Simulation summary

rev-vdW-DF2 gives C₂₆H₁₂F₆N₂S₄ (P1̄, no. 2) (remark: doubtful: it includes the strain energy of another functional's geometry) an enthalpy of formation of -0.2 eV per atom.